Task: estimate the r2SCAN+rVV10 result for Zr(NMe2)4 adsorbed on a free monolayer of MoS2, with one top S in 16 missing (coverage 0.72 per nm², intact) (remark: the gap nearly closes, so it's sensitive to the cell and method; a bond of the surface opens).
Answer: minimum Zr-S distance between adsorbate Zr and surface S 3.34 angstrom and largest Δd(Zr-N) on adsorption 0.029 angstrom